the gas-phase dissociation BH(tBu)2 → B(tBu)2 + H was studied in ωB97M-V//ωB97X-D3(BJ) (remark: not checked against measurements), where its bond cleavage energy at 0 K equals 4.45 eV.
the gas-phase dissociation RuH(hfac)(CO)2 → Ru(hfac)(CO)2 + H (hfac: hexafluoroacetylacetonato) was studied in B2GP-PLYP-D3(BJ)//ωB97X-D3(BJ) (remark: not checked against measurements), where its bond cleavage energy at 0 K equals 2.86 eV.
Within CCSD(T)//ωB97X-D3(BJ), the gas-phase dissociation ZnMe2(NHMe2) → ZnMe(NHMe2) + CH3 (remark: not checked against measurements) is found to have a bond cleavage energy at 0 K of 3.22 eV.
Within r2SCAN-D4//ωB97X-D3(BJ), the gas-phase dissociation Ti(CH2tBu)Cl3 → TiCl3 + CH2tBu (remark: not checked against measurements) is found to have a bond cleavage energy at 0 K of 2.20 eV.
Within PBE0-D3(BJ)//ωB97X-D3(BJ), the gas-phase dissociation La(NH2)(OEt)2 → La(NH2)(OEt) + OEt (remark: not checked against measurements; a structure keeps a stray imaginary mode) is found to have a bond cleavage energy at 0 K of 4.44 eV.
Within ωB97M-V//ωB97X-D3(BJ), the gas-phase dissociation Mg(OH)(acac) → Mg(acac) + OH (acac: acetylacetonato) (remark: not checked against measurements) is found to have a bond cleavage energy at 0 K of 4.97 eV.
Within r2SCAN-D4//ωB97X-D3(BJ), the gas-phase dissociation Mn(EtCp)(OH) → Mn(OH) + EtCp (remark: not checked against measurements) is found to have a bond cleavage energy at 0 K of 3.00 eV.